crystal & space group & theory & remark & enthalpy of formation [eV atom⁻¹] \\
\hline
Fe$_{14}$CoPd & I4/mmm & r2SCAN & doubtful: it includes the strain energy of another functional's geometry & -0.03 \\
PbSnS$_{2}$ & Amm2 & RPA@r²SCAN & - & -0.63 \\